DFT results

* a shorted capacitor of polar (Pca21) Hf0.5Zr0.5O2 (001) between Ti-ended TiN(111) electrodes, 8 cation planes thick, ordered alloy, rock-salt TiN strained to fit the film, abrupt single-domain model, polarization counted from cubic fluorite, with Ti in place of all the outermost cations at its top interface, polarized toward the top interface, at the interface that the polarization points toward: r²SCAN+rVV10 (remark: not checked against measurements; the film became distorted at an interface; the film reconstructed here) areal density of O(film)–Ti(electrode) contacts 22.7 per nm², minimum O(film)–Ti(electrode) interatomic distance d_min 2.04 Å, avg. contact length, film O to electrode Ti 2.10 Å, areal number density of titanium–titanium contacts between film and electrode 24.0 per nm², minimum Ti–Ti contact distance across the film/electrode interface 2.71 Å, avg. film-to-electrode Ti–Ti contact length 3.18 Å